DFT results

Q: What does r2SCAN+rVV10 give for PdTe4Y5 (space group I4/m)?
A: The shear modulus is 30.7 GPa, the elastic modulus is 78.7 GPa, the Poisson coefficient is 0.28, the ρ_calc is 6.22 g/cm^3, the incompressibility K is 60.0 GPa and the A^U is 1.2.